Mn₃CoPt₄ in C2/m
functional: PET-OMat-S (machine-learned potential)
remark: not the ground state
E_f: -0.31 eV/atom